## single interstitial Zn atom in a-Si₂N₂O, +1 charge state, Fermi level at the middle of the gap, averaged over supercells using the most stable site in each
r2SCAN+rVV10 on r2SCAN geometries results
remark: not checked against measurements; a learned potential made the glass; the guest binds to a flaw of the glass in some cells
dissolution energy relative to bulk Zn: 1.86 eV
E_sol vs. isolated Zn atom: 0.18 eV

## orthorhombic disilicon dinitride oxide (Cmc2₁, orthorhombic), F_O-F_O complex, lowest-energy configuration for each charge state
hybrid DFT (HSE06) results
remark: the pair may not be bound; not checked against measurements
hydrostatic strain-induced shift in formation energy for charge state q = -2 at ΔV/V = -1.5%, with E_F at the valence band maximum: -96 meV
hydrostatic strain-induced shift in formation energy for charge state q = -2 at ΔV/V = +1.5%, with E_F at the valence band maximum: 124 meV
E_form(ε_biax = -2%) − E_form(ε_biax = 0), (001) plane, q = -2, E_F = E_V: -404 meV
E_form(ε_biax = +2%) − E_form(ε_biax = 0), (001) plane, q = -2, E_F = E_V: 500 meV
strain-induced shift in formation energy for charge state q = -2 with E_F at the valence band maximum, uniaxial stress along [100], ε = -1%: -164 meV
strain-induced shift in formation energy for charge state q = -2 with E_F at the valence band maximum, uniaxial stress along [100], ε = +1%: 148 meV

## gallium zinc oxide (amorphous, 1 Ga per 1 Zn), Ga atom (bonded to 4 O; 3.52 Å from the defect) at interstitial H (charge -1; as a hydroxyl; nearest metals Ga at 2.4 Å, Ga at 2.6 Å, Zn at 2.7 Å, Ga at 2.8 Å and Ga at 2.8 Å)
LAK on r2SCAN geometries results
remark: such values missed their lab check; a learned potential made the glass; metals trap two of the electrons
C_Q (e²qQ/h) of ⁷¹Ga: 11.9 MHz

## fluorite cerium dioxide, Rh_Ce
DD-RSH-CAM results
d_NN(Rh–O) at q = -3: 2.03 Å
off-centre displacement of the Rh atom at charge -3: 1.36 Å

## hexagonal palladium silicide (P6̄2m, hexagonal), vacancy-mediated Co diffusion, occupying the Pd lattice site, associated with a missing Pd atom
DFT (r2SCAN) results
Bader charge of Co in the lowest-energy configuration: -0.25 e
local magnetic moment on Co in the most stable configuration: 0 μ_B
relaxation volume Ω_rel of the lowest-energy state: -11.1 Å^3
minimum Co-Si distance in the ground state: 2.27 Å
minimum Co-Pd distance in the ground state: 2.75 Å

## alpha-quartz silica (P3₂21, trigonal), Al_Si-S_O complex, charge 0, spin 1/2, about C1 symmetry, nucleus: Si with 3 O at 1.59 to 1.60 Å and 1 S at 2.12 Å, 2.12 Å from the atom with the most spin
hybrid DFT (HSE06) results
atomic spin population (Voronoi partitioning): 0.007 electrons
site-projected net spin of s character (PAW sphere): -0.003 electrons
PAW-sphere p spin population of the atom: -0.005 electrons
N_d↑ − N_d↓ in the atom's PAW sphere: 0.001 electrons

## LiNbO3-type lithium tantalate, Cuᵢ
hybrid DFT (HSE06) results
remark: a lower state may be missing; less sure for a partly filled d or f shell; the host's gap is unsure; the guest may have taken a host atom's site; this method missed its lab check
charge-state transition level (+3/+2) referenced to the VBM: 1.41 eV
charge-state transition level (+3/+2) under the CBM: 4.02 eV
charge-state transition level (+2/+1) referenced to the VBM: 2.99 eV
charge-state transition level (+2/+1) under the CBM: 2.43 eV

## a shorted capacitor of wurtzite AlN (0001) between Ru(0001) electrodes, 8 cation planes thick, hcp Ru strained to fit the film, abrupt single-domain model, with 1/3 N added for each outermost cation at its top interface
PBEsol with a finer k-mesh on r2SCAN+rVV10 geometries results
remark: not checked against measurements
ΔE (P_up state minus P_down state): -0.99 J m⁻²

## monoclinic gallium(III) oxide, Fe_Ga-In_Ga complex, charge +1, spin 2, on the Ga site with 6 O at a mean 2.00 Å and the Ga site with 6 O at a mean 2.00 Å, about C1 symmetry, nucleus: Ga with 4 O at 1.82 to 1.89 Å, 3.39 Å from the atom with the most spin
hybrid DFT (HSE06) results
remark: the ground state is unsure; the isotropic part lacks core polarization
smallest-magnitude principal value of the ⁶⁹Ga hyperfine tensor: 7.52 MHz
middle principal value of A(⁶⁹Ga) by magnitude: 7.61 MHz
largest-magnitude principal value of the ⁶⁹Ga hyperfine tensor: 10.2 MHz

## the reaction Cu(hfac)(cod)* → Cu(cyclo[CH2CH2CHCHCH2CHCHCH])(hfac)* + H* on Al-terminated θ-CuAl2(001) precovered with 13.7 H per nm², 1.83 nm² cell, cod: 1,5-cyclooctadiene, hfac: hexafluoroacetylacetonate
harmonic transition-state theory on r2SCAN+rVV10//rev-vdW-DF2 results
remark: the same calculation in rev-vdW-DF2 missed its lab check on clean surfaces' barriers; the surface itself rearranges; the layer rearranges into a higher form than its reference, and a lower one may exist; may include a further rebuilding of the surface; any barrier to entering the layer is left out; may be too fast, as any rise to the separated fragments isn't counted
log10 of the reactive sticking coefficient at 300 °C, neglecting site blocking by the layer: 0.0

## bare θ-TaN(0001), ending in Ta, surface Ta atom (bonded to 3 N, and to O and C of the adsorbate; level with the adsorbate-free surface's top heavy atom; Ta-N 2.22 to 2.27 Å, Ta-adsorbate O 2.09 Å, Ta-adsorbate C 2.36 Å) beside reacted acetic acid (split into C2H3O (on Ta), O (on Ta) and H (on Ta)), areal coverage of 1.12 per square nanometer
RPBE ΔSCF on r2SCAN+rVV10 geometries results
remark: its lab check passed, but had no case like this; the surface is metastable, as it has a lower form; its calibration, in a metal, may not carry over; other products may be lower
E_B(Ta 4f7/2) (E_F = 0, calibrated to one experimental line): 23.22 eV

## gaseous WCl4Br, name: bromotetrachlorotungsten
binary-encounter-Bethe (BEB) theory on G0W0 levels//ωB97X-D3(BJ) results
remark: not checked against measurements
electron-impact total ionization cross section (TICS) at 70 eV: 22.8 Å²
electron-impact total ionization cross section (TICS) at 100 eV: 21.7 Å²
electron-impact total ionization cross section (TICS) at 200 eV: 16.6 Å²
electron-impact total ionization cross section (TICS) at 500 eV: 9.49 Å²
electron-impact total ionization cross section (TICS) at 1000 eV: 5.68 Å²

## rhombohedral bismuth telluride, Nᵢ
hybrid DFT (HSE06) results
remark: a lower state may be missing; a further charge may be stable; this method missed its lab check
lowest stable charge state: -1 e

## rhombohedral LAO, Hf_Al-Hᵢ complex, lowest-energy configuration for each charge state
DFT (r2SCAN) results
remark: rough, as the host's stress is far from linear; the supercell may bias an open shell's anisotropy; not checked against measurements
lowest principal value of the elastic dipole tensor for q = +1, E_F = E_VBM (positive = expansive): 18.6 eV
intermediate principal value of the force dipole tensor (elastic dipole, positive for dilation of the crystal) in the +1 charge state, E_F at the valence band top: 23.4 eV
largest principal value of the elastic dipole tensor in charge state +1 with the Fermi level at the VBM (positive for lattice expansion): 31.4 eV

## surface step CH₂OH* → CH₂* + OH* on aluminum/copper-terminated η2-CuAl(001), cell axes b < c < a
RPBE//rev-vdW-DF2 results
E_TS − E_IS, with the adsorbed reactant as initial state: 0.65 eV

## substitutional N on an O site near the amorphous Al₂O₃/amorphous InGaZnO₄ interface, at a depth of 0.4 Å in amorphous Al₂O₃ from interface 2, with 2 Al and 2 In nearest neighbors
hybrid DFT (HSE06) results
remark: one site in one model; includes a wider rearrangement of the stack; an unsure charge correction; this method missed its lab check; includes rebonding
vertical trap level E_T − E_V(a-InGaZnO₄) for charge +5 → +4: 2.79 eV
relaxation energy after the vertical transition from charge +5 to +4: 1.58 eV
configuration-coordinate difference ΔQ between the +5 and +4 charge states: 4.8 amu^½ Å

## neutral aqueous hydrolysis of Ge(OH)F₂–SiH₃ (a cluster mimicking SiGe) at the Ge–Si bond, 3 additional explicit water molecules, pure water, associative pathway, not the lowest one found
ωB97M-V/C-PCM//B3LYP-D4 results
remark: this method missed its lab check; rough, as a constrained structure stands in for a saddle; ωB97M-V's barriers for Ge and SiGe are far above those from measured etch rates
Gibbs free energy barrier at 25 °C (largest rise from the reactants or any preceding minimum): 210.9 kJ/mol

## rearranged form of bare β-Si3N4(0001), one impact of a neutral 50 eV Ar atom, incident at 75° from the normal, on a line that passes 0.98 Å from N at the top and 1.38 Å from Si 0.6 Å below the top, slab at 0 K, depths below the host's highest atom, negative above it
r2SCAN molecular dynamics results
remark: one trajectory, not a mean
potential energy change ΔV at 25.9 fs along the trajectory: 0.26 eV
potential energy change ΔV at 30.1 fs along the trajectory: 0.40 eV
potential energy change ΔV at 53.9 fs along the trajectory: 8.76 eV
potential energy change ΔV at 75 fs along the trajectory: 8.80 eV
potential energy change ΔV at 99.2 fs along the trajectory: 7.21 eV
potential energy change ΔV at 128.1 fs along the trajectory: 5.65 eV

## amorphous 1:4:1 indium-gallium-zinc oxide, O atom (bonded to 2 Ga and 1 Zn; 2.98 Å from the defect) (the lower in coupling of 2 such) at an O vacancy holding one H (charge +1; as H on metal; the missing O was bonded to 2 Ga and 1 Zn; nearest metals Ga at 1.9 Å, Ga at 1.9 Å, Zn at 2.3 Å, Zn at 3.6 Å and Zn at 3.7 Å)
HSE06 on r2SCAN geometries results
remark: such values missed their lab check; a learned potential made the glass
C_Q (e²qQ/h) of ¹⁷O: 4.97 MHz

## Sb_Cu in a-Cu₅₀Zr₅₀, site-averaged
DFT (r2SCAN) results
remark: this method missed its lab check; a learned potential made the glass; only 1 site gave a value; sites were chosen for an easy hop of the host's atom
vacancy-hop activation energy relative to Cu self-diffusion (migration barrier difference minus binding energy): 0.06 eV

## a bilayer of GaSe-type Ga2SSe (S-Ga-Ga-Se from the bottom) on HfS2 in AbC CbbC stacking, sites lettered from the bottom, anions in capitals, strained to a common lattice
HSE06-D3(BJ) on r2SCAN+rVV10 geometries results
remark: not checked against measurements
ΔV (top vacuum − bottom vacuum): 281.1 mV

## indium zinc oxide (amorphous, 5 In per 1 Zn), O atom (neighbours Zn at 2.03 Å (which has 4 O), In at 2.15 Å (6 O), In at 2.15 Å (6 O), In at 2.39 Å (6 O)), sample 4, generated by quenching, no defect introduced, smeared by 1 eV, energy axis anchored to the peak position measured for ZnO
r2SCAN with half a core hole results
remark: such values missed their lab check; a learned potential made the glass
oxygen K-edge XAS onset (0.25 Mb cross-section threshold): 531.14 eV
O K-edge absorption centroid position in the 528–548 eV window: 538.19 eV
location of the 1st of 3 maxima in the O K-edge absorption cross-section: 532.8 eV
O K-edge absorption peak energy (2nd of 3 peaks): 537.1 eV
hν at O K-edge XAS peak 3 of 3: 539.3 eV

## Os2Al3 (I4/mmm), free-standing 0.88 nm thick (110) film, 4 atomic layers, 300 K, current along [1-1-1]
RPBE on rescaled r2SCAN geometries results
remark: not checked against measurements
width-normalized ballistic conductance at ΔE_F = -0.2 eV: 6.13 G₀/nm
width-normalized ballistic conductance at ΔE_F = -0.1 eV: 6.36 G₀/nm
width-normalized ballistic conductance at ΔE_F = +0.1 eV: 5.06 G₀/nm
width-normalized ballistic conductance at ΔE_F = +0.2 eV: 4.17 G₀/nm

## subsurface interstitial B under the TiN(100) surface, 1.4 B atoms/nm², most stable site up to 2.15 Å deep
r2SCAN+rVV10 on rescaled rev-vdW-DF2 geometries results
remark: the same calculation in rev-vdW-DF2 missed its lab check on pure metals
B absorption energy E_abs referenced to gas-phase BH₃ − 3/2 H₂ (negative values are exothermic): 3.23 eV
ΔE vs. B(ads): 2.54 eV